First-principles data

Compound  Method  Remark  Cross-plane DC dielectric constant of the film
P-3m1 Mg(OH)2(0001) on Pm-3m RuAl(110)  r2SCAN+rVV10  this method missed its lab check  4.05
AlF₃(10-14) (R-3c) deposited on Ir(110) (Fm-3m)  r2SCAN+rVV10  this method missed its lab check  4.99
BN(0001) (P6₃/mmc) deposited on CoSi₂(111) (Fm-3m)  r2SCAN+rVV10  this method missed its lab check  3.25
Zr₃GeO₈(001) (I-42m) deposited on Ta(100) (Im-3m)  r2SCAN+rVV10  this method missed its lab check  15.7
CaF₂(111) (Fm-3m) deposited on Mo₂N(101) (I4₁/amd)  r2SCAN+rVV10  this method missed its lab check  6.96
YScO₃(100) (Pnma) deposited on IrO₂(100) (P4₂/mnm)  r2SCAN+rVV10  this method missed its lab check  20.2
P31c Si3N4(10-10) on Im-3m Fe(110)  r2SCAN+rVV10  this method missed its lab check  7.84
MgO(100) (Fm-3m) deposited on Au(100) (Fm-3m)  r2SCAN+rVV10  this method missed its lab check  9.78
MgO(100) (Fm-3m) deposited on Rh(100) (Fm-3m)  r2SCAN+rVV10  this method missed its lab check  9.81
AlF₃(10-14) (R-3c) deposited on FeCo(110) (Pm-3m)  r2SCAN+rVV10  this method missed its lab check  4.99
YScO₃(100) (Pnma) deposited on Rh(110) (Fm-3m)  r2SCAN+rVV10  this method missed its lab check  20.2
Ta₂O₅(100) (C2/c) deposited on Ru(0001) (P6₃/mmc)  r2SCAN+rVV10  this method missed its lab check  28.3
LaScO₃(100) (Pnma) deposited on 1L WSe₂  r2SCAN+rVV10  this method missed its lab check  27.7
La₂O₃(0001) (P-3m1) deposited on W(111) (Im-3m)  r2SCAN+rVV10  this method missed its lab check  25.2
SiO₂(01-11) (P3₂21) deposited on Ti(10-10) (P6₃/mmc)  r2SCAN+rVV10  this method missed its lab check  4.67
BaF₂(111) (Fm-3m) deposited on Ta(110) (Im-3m)  r2SCAN+rVV10  this method missed its lab check  7.41
SrF₂(111) (Fm-3m) deposited on 1L ZrS₂  r2SCAN+rVV10  this method missed its lab check  6.39
LaOCl(001) (P4/nmm) deposited on Ta(110) (Im-3m)  r2SCAN+rVV10  this method missed its lab check  10.5
Ga₂O₃(0001) (R-3c) deposited on Pd(111) (Fm-3m)  r2SCAN+rVV10  this method missed its lab check  17.8
YF₃(010) (Pnma) deposited on Cu(110) (Fm-3m)  r2SCAN+rVV10  this method missed its lab check  8.95
P63mc BeO(11-20) on P-6m2 WN(10-10)  r2SCAN+rVV10  this method missed its lab check  6.70
Ca(OH)₂(0001) (P-3m1) deposited on 1L WS₂  r2SCAN+rVV10  this method missed its lab check  4.32
ZrSiO₄(110) (I4₁/amd) deposited on TaN(100) (Fm-3m)  r2SCAN+rVV10  this method missed its lab check  12.5
R-3c LaAlO3(01-12) on Fm-3m Ni(100)  r2SCAN+rVV10  this method missed its lab check  26.2
HfO₂(10-1) (P2₁/c) deposited on NiAl(110) (Pm-3m)  r2SCAN+rVV10  this method missed its lab check  16.2
P4/nmm LaOF(001) on Fm-3m TiN(100)  r2SCAN+rVV10  this method missed its lab check  10.7
Cm ScAl3N4(010) on Fm-3m Al(111)  r2SCAN+rVV10  this method missed its lab check  9.18
HfO₂(001) (P4₂/nmc) (distorted by relaxation) deposited on NiSi(001) (Pnma)  r2SCAN+rVV10  this method missed its lab check  18.5
Mg(OH)₂(0001) (P-3m1) deposited on Rh(111) (Fm-3m)  r2SCAN+rVV10  this method missed its lab check  4.05
PbZrO₃(001) (Pbam) (distorted by relaxation) deposited on TiN(100) (Fm-3m)  r2SCAN+rVV10  carriers leaked into the film; it rests on a soft mode; this method missed its lab check  89.7
LaScO₃(001) (Pnma) deposited on RuAl(110) (Pm-3m)  r2SCAN+rVV10  it rests on a soft mode; this method missed its lab check  30.1
AlGaN₂(010) (Pmc2₁) deposited on NiSi(011) (Pnma)  r2SCAN+rVV10  this method missed its lab check  8.76